We ran vdW-DF-cx on As2OS2 (P4/nmm) and found that its net spin moment is 0.00 μB/atom.